Relaxed structures from a DFT study of a Si vacancy near the interface of SiO2 on Si0.5Ge0.5(001) strained to Si

They can include metastable forms and reference structures, such as a clean host or a free molecule. Learned potentials proposed many of the starting structures, and made any amorphous part.

A periodic cell (Ge88H12O138Si177, charge -3, net moment 1 μB), relaxed in HSE06:
415
Lattice="10.8886 10.8886 0 -10.8886 10.8886 0 0.5626 0.159 30.5215" pbc="T T T"
O -8.021 8.165 0.154
O 2.87 8.165 0.153
O -2.511 2.674 0.28
O -2.513 13.565 0.276
Si 1.709 7.084 0.62
Si 1.703 17.973 0.616
Si -6.947 9.319 0.656
Si 3.946 9.318 0.656
Si -9.553 12.116 0.724
Si 1.335 12.112 0.728
Si 4.414 15.048 0.651
Si -6.469 15.054 0.653
Si -3.365 7.354 0.801
Si -1.727 9.12 0.778
Si -3.598 12.434 0.795
Si 7.292 12.427 0.79
Si -3.371 18.237 0.798
Si -1.733 20 0.773
Si -1.439 3.783 0.872
Si -1.442 14.674 0.871
Si 2.832 5.414 1.904
Si 2.821 16.296 1.895
Si -2.565 5.497 2.037
Ge -5.258 8.227 1.967
Ge 0.151 8.231 1.996
Ge 5.633 8.228 1.97
Si -8.072 10.871 2.035
Si 2.817 10.867 2.036
Si -2.564 16.388 2.039
Ge 0.143 19.117 1.992
Si -2.591 10.833 2.149
Si 8.297 10.825 2.145
Ge -5.166 13.688 2.075
Ge 5.718 13.676 2.067
Ge 0.123 2.628 2.188
Ge 0.118 13.515 2.185
Ge -6.677 6.778 3.34
Si 1.555 4.082 3.405
Ge 4.226 6.779 3.355
Ge -6.669 12.283 3.388
Ge 4.217 12.275 3.39
Si 1.543 14.97 3.403
Si -3.869 4.155 3.49
Ge -1.162 6.795 3.464
Si 1.509 9.545 3.468
Si -9.394 9.551 3.456
Si -3.997 9.559 3.501
Si 6.894 9.555 3.506
Si -3.867 15.055 3.503
Ge -1.17 17.689 3.469
Ge -1.262 12.18 3.597
Ge 9.637 12.163 3.588
Si -8.015 8.179 4.779
Si -2.582 8.195 4.821
Si 2.904 8.187 4.802
Si -7.995 13.661 4.823
Si 2.884 13.657 4.814
Si -2.573 19.096 4.837
Si -2.568 2.769 4.88
Ge 0.196 5.393 4.872
Ge 0.153 10.814 4.946
Ge -5.341 10.907 4.891
Ge 5.546 10.903 4.891
Si -2.558 13.688 4.903
Ge -5.3 16.348 4.88
Ge 0.191 16.284 4.871
Ge 5.562 16.324 4.851
Ge 0.154 21.697 4.959
Ge -3.911 6.818 6.25
Ge 1.593 6.805 6.249
Si -6.73 9.528 6.233
Ge 1.561 17.71 6.248
Si -1.208 4.065 6.272
Si -1.273 9.493 6.29
Si 4.206 9.515 6.276
Ge -9.328 12.272 6.253
Ge -3.916 12.297 6.276
Ge 1.547 12.272 6.252
Ge 6.976 12.275 6.274
Si -6.678 14.988 6.256
Si -1.228 15.014 6.309
Si 4.19 14.982 6.253
Ge -3.884 17.729 6.29
Si -1.268 20.385 6.316
Si -2.58 5.393 7.638
Ge -5.324 8.211 7.647
Si 2.85 10.856 7.646
Ge 0.157 2.733 7.693
Si 2.909 5.432 7.688
Ge 0.148 8.162 7.652
Ge 5.664 8.264 7.732
Si -8.038 10.853 7.659
Si -2.59 10.872 7.669
Si 8.297 10.879 7.69
Ge -5.282 13.693 7.686
Ge 0.153 13.651 7.68
Ge 5.576 13.659 7.661
Si 2.869 16.315 7.665
Si -2.511 16.4 7.731
Ge 0.14 19.047 7.69
Ge -1.235 6.757 9.047
Si 1.517 9.52 9.05
Ge -6.693 12.266 9.023
Ge 4.163 12.264 9.033
Si 1.572 4.068 9.059
Ge 4.252 6.831 9.093
Si -3.941 9.546 9.058
Ge 9.693 12.188 9.111
Ge -1.257 12.259 9.087
Si -3.87 15.031 9.07
Si 1.515 15.006 9.075
Si 6.993 14.956 9.068
Ge 4.187 17.711 9.088
Si 1.48 20.455 9.062
Si 7.086 9.549 9.204
Ge -1.33 17.896 9.248
Si -2.596 8.162 10.4
Ge 5.557 10.914 10.436
Si 2.857 13.655 10.447
Ge 0.152 5.359 10.458
Si 2.857 8.21 10.468
Ge 0.143 10.845 10.472
Ge -5.335 10.893 10.457
Si -8.011 13.607 10.472
Si 8.294 13.588 10.473
Si -2.583 13.673 10.496
Ge 5.604 16.296 10.46
Ge -5.181 16.392 10.518
Ge 0.134 16.357 10.456
Si 2.803 19.099 10.462
Ge -0.104 21.435 10.582
Si 8.652 8.755 10.914
Ge 1.542 6.763 11.848
Si -1.293 9.483 11.806
Si -6.746 9.57 11.84
Ge -9.401 12.113 11.752
Si -6.634 14.983 11.834
Si -1.233 4.023 11.862
Ge -3.886 6.797 11.866
Si 4.178 9.581 11.85
Ge 1.558 12.246 11.86
Ge 6.937 12.224 11.922
Ge -3.973 12.298 11.882
Si -1.226 15.011 11.879
Si 4.202 14.967 11.858
Ge 1.472 17.74 11.929
Ge -3.724 17.87 11.855
Si 8.258 10.475 12.893
Ge -0.201 19.214 12.979
Ge 0.158 2.616 13.199
Si 2.904 5.37 13.244
Ge 0.062 8.11 13.2
Ge -5.327 8.235 13.177
Ge 5.565 8.213 13.195
Si -2.661 10.803 13.173
Ge 0.167 13.636 13.243
Si 2.896 16.316 13.242
Si -2.546 5.383 13.261
Si -8.081 10.852 13.304
Si 2.866 10.881 13.319
Ge 5.54 13.665 13.342
Si -2.537 16.353 13.303
Ge -5.346 13.686 13.373
Ge 9.566 11.915 14.304
Si 1.455 9.438 14.544
Ge -1.276 12.145 14.495
Si 1.392 20.233 14.457
Si 1.559 3.998 14.584
Ge 4.234 6.828 14.61
Si -3.987 9.527 14.64
Si 6.914 9.537 14.611
Si 1.593 14.96 14.64
Ge 4.266 17.722 14.621
Ge -1.261 6.759 14.735
Si -3.864 15.043 14.713
Si 7.015 14.989 14.695
Ge -1.177 17.727 14.714
Ge -6.755 12.257 14.787
Ge 4.165 12.278 14.824
Si 0.043 10.714 15.848
Si 8.373 13.404 15.778
Si 0.038 21.535 15.793
Si -2.527 13.545 15.947
Si 2.768 19.041 15.93
Ge 0.232 5.332 16.024
Si 2.78 8.144 15.964
Si 8.234 8.206 16.034
Ge -5.054 5.679 16.093
Ge 5.799 5.697 16.102
Si -2.647 8.218 16.055
Ge 5.615 10.848 16.149
Ge -5.286 10.872 16.148
Ge 0.233 16.272 16.066
Si 2.984 2.965 16.181
Si 3.007 13.877 16.209
O 1.025 0.836 16.541
O 1.077 11.736 16.602
Si -0.869 3.533 17.092
Si -0.811 14.49 17.214
Si 4.208 4.571 17.317
Si -6.928 9.579 17.324
Si 3.969 9.58 17.349
Si -1.47 9.735 17.33
Si 9.411 9.718 17.305
Si 7.324 12.027 17.346
Si 4.235 15.481 17.338
Si 1.806 6.531 17.352
Si -3.582 12.04 17.388
Si 1.833 17.441 17.366
Si 0.753 1.975 17.651
O 2.245 2.623 17.663
Si 0.795 12.888 17.701
O 2.286 13.535 17.703
Ge -3.958 7.165 17.762
Ge 6.927 7.176 17.754
O 3.046 5.598 17.886
O -2.484 10.915 17.888
O 8.421 10.918 17.876
O 3.086 16.521 17.902
H -7.819 10.54 18.031
H 3.056 10.525 18.05
H -1.409 3.927 18.407
O 6.858 12.928 18.636
O -5.895 14.82 18.601
H -1.241 14.869 18.574
O 5.019 14.854 18.628
O -0.905 19.82 18.642
O 1.089 7.162 18.677
O -0.903 8.933 18.654
O -4.081 12.882 18.703
O 1.106 18.066 18.691
Si -5.565 8.544 18.866
Si 5.327 8.533 18.883
O 0.298 1.243 19.026
O 0.333 12.127 19.058
Si -4.578 14.277 19.347
Si 6.338 14.277 19.343
Si -0.257 7.649 19.403
O -3.362 15.354 19.405
Si -0.26 18.539 19.393
O -3.348 4.477 19.454
O -1.293 6.395 19.471
O -1.301 17.286 19.459
Si -2.879 6.029 19.646
Si -2.888 16.907 19.623
O -4.963 9.834 19.721
O 5.919 9.826 19.742
O -6.13 7.53 20.045
O 4.752 7.52 20.058
Si 0.026 1.244 20.603
Si 0.046 12.133 20.632
O 5.871 13.923 20.84
O 0.168 8.139 20.891
O -5.05 13.992 20.857
O 0.15 19.023 20.889
O -1.541 12.074 21.01
O 9.331 12.078 21.001
O 0.669 2.595 21.186
O -3.129 6.342 21.244
Si -5.242 10.4 21.209
Si 5.638 10.388 21.23
O -10.198 10.776 21.208
O 0.709 10.777 21.239
O 0.681 13.486 21.213
O -3.139 17.192 21.228
O 4.633 11.648 21.314
O -6.23 11.67 21.284
O -7.629 13.843 21.529
O 3.279 13.86 21.502
Si -6.309 7.675 21.644
Si 4.581 7.659 21.658
Si -6.164 13.226 21.721
Si 4.73 13.212 21.714
Si 0.052 9.429 21.848
O -3.839 10.883 21.827
O 7.037 10.892 21.841
Si 0.038 20.32 21.834
O 1.601 4.955 21.923
O 1.609 15.849 21.931
O 3.059 7.257 22.027
O 3.059 18.156 22.013
Si 1.784 3.334 22.072
O -5.946 9.204 22.057
O 4.949 9.184 22.079
O -1.527 9.701 22.109
O 9.35 9.706 22.102
Si -2.285 11.128 22.102
Si 8.595 11.134 22.099
Si 1.811 14.23 22.076
O -5.344 6.695 22.485
O 5.547 6.673 22.492
Si -3.85 6.123 22.675
Si -3.844 16.993 22.669
Si 2.337 6.065 22.837
Si 2.344 16.968 22.835
O -3.896 4.564 23.133
O -3.884 15.439 23.147
O 5.227 13.42 23.245
O 0.776 20.049 23.238
O 0.785 9.146 23.252
O -5.656 13.409 23.251
O 1.525 2.818 23.579
O 3.474 5.242 23.638
O -2.145 11.812 23.552
O 8.747 11.815 23.551
O 1.583 13.703 23.584
O 3.483 16.148 23.637
O 1.335 6.687 23.936
O -3.148 6.955 23.88
O 1.347 17.596 23.934
O -3.129 17.838 23.859
Si -4.67 14.379 24.09
Si 6.216 14.387 24.081
H 1.973 3.236 24.317
H 2.019 14.133 24.323
Si 0.676 8.07 24.441
Si 0.679 18.977 24.433
O -0.853 7.773 24.786
O -0.845 18.667 24.787
O -3.664 13.44 24.933
O 7.227 13.449 24.919
Si -2.775 12.092 25
Si 8.111 12.098 24.995
Si 3.938 5.109 25.165
Si -2.285 7.226 25.219
O -5.544 15.221 25.162
O 5.347 15.226 25.161
Si 3.943 16.007 25.165
Si -2.281 18.116 25.206
O -3.674 10.81 25.456
O 7.206 10.818 25.451
O 1.4 8.643 25.747
O 1.404 19.562 25.734
O 2.76 4.217 25.839
O 4.088 6.564 25.834
O 2.763 15.115 25.836
O 4.094 17.458 25.836
O -2.124 5.829 26.034
O -1.535 12.35 26.003
O 9.345 12.355 26.006
O -2.125 16.721 26.028
O -2.93 8.367 26.181
O 7.954 8.371 26.16
O -5.438 8.843 26.239
O 5.447 8.84 26.228
Si -3.992 9.563 26.448
Si 6.892 9.564 26.436
H -8.027 10.622 26.407
H 2.851 10.608 26.39
O 0.794 2.68 26.685
O 0.798 13.57 26.68
Si -6.324 7.664 26.931
Si 4.565 7.66 26.925
Si -8.729 9.447 26.933
Si 2.157 9.435 26.932
Si -0.708 2.237 27.146
Si 2.065 3.565 27.142
Si -0.702 13.126 27.142
Si 2.068 14.456 27.137
O -1.494 3.62 27.489
Si -1.876 5.201 27.507
O -7.638 8.389 27.541
O 3.256 8.386 27.543
O -1.491 14.509 27.48
Si -1.875 16.09 27.498
O 3.175 13.521 27.842
O -3.96 10.185 27.948
O 6.924 10.178 27.94
O -7.719 13.52 27.851
O -5.547 15.054 27.932
O 5.346 15.055 27.93
O -5.458 6.845 28.035
O 5.436 6.843 28.027
O 1.084 9.934 28.035
O 1.085 20.827 28.039
O 1.65 4.764 28.123
O 1.651 15.65 28.123
O -0.656 6.037 28.196
O -0.655 16.925 28.189
O -3.246 5.381 28.335
O -5.473 12.36 28.291
O 5.419 12.358 28.285
O -3.245 16.264 28.329
O -0.524 12.06 28.354
O 10.359 12.059 28.356
Si -6.277 13.736 28.547
Si 4.616 13.734 28.54
Si -4.827 16.352 28.611
Si 6.06 16.353 28.614
Si -4.707 11.131 29.033
Si 6.185 11.128 29.028
Si 0.611 5.534 29.087
Si 0.152 10.761 29.072
Si 11.037 10.76 29.075
Si 0.61 16.424 29.084
O -0.949 9.757 29.714
O 9.936 9.753 29.71
O 1.441 6.713 29.81
O -5.773 10.224 29.844
O 5.119 10.226 29.845
O 1.439 17.606 29.802
H -3.089 7.272 29.891
H -3.099 18.155 29.889
O -3.619 11.81 30.002
O 7.277 11.807 29.992
O 0.014 4.484 30.139
O -6.446 14.066 30.118
O 4.442 14.062 30.111
O 0.013 15.377 30.139
O 5.795 5.396 30.209
O 5.793 16.282 30.212
H 2.507 2.283 30.267
O 1.007 11.234 30.346
H 2.515 13.172 30.281
O -9.892 11.236 30.353
